r²SCAN gives Heusler FeCo₂In (under biaxial strain of +3% in the (001) plane) a magnetization M of 1.39 Bohr magnetons per atom.
PET-OMAD-S (machine-learned potential) gives Li₃W₄O₁₂ (Im3̄m) a mean atomic volume of 12.0 Å³/atom.
GFN1-xTB (tight binding) predicts that B₆N₅P (Cm) (under biaxial strain of -2% in the (010) plane) has a hole effective mass (harmonic mean over directions) of 0.608 m_0, a total energy per atom referenced to zero strain of 14.77 meV/atom and a mean in-plane stress σ∥ (positive = tensile) of -17.75 GPa.
LAK predicts that SnHfO₄ (P4̄2₁m) has a hole effective mass (harmonic mean over directions) of 1.746 m_0.
GGA-PBE gives 2H-aluminum monophosphide a single-crystal elastic constant C33 of 168.8 GPa and a single-crystal elastic constant C44 of 37.53 GPa.
r²SCAN predicts that SrCrB₃O₇ (Cmme) has a largest local spin magnetic moment μ_spin of 2.890 μB.
GGA-PBEsol gives Ni3Tl2S2 (R-3m) (+1.5% biaxial strain in the (10-10) plane) an average DOS within approximately ±0.2 eV of the Fermi level of 0.642 states/eV per atom, a total energy per atom referenced to zero strain of 2.205 meV/atom and a mean in-plane stress σ∥ (positive = tensile) of 1.433 GPa.
GGA-PBEsol gives an isolated sheet of MoZrTaS₆ (cell parameters taken from MoZrTaSe₆) a magnetization M of 0.11 Bohr magnetons per atom.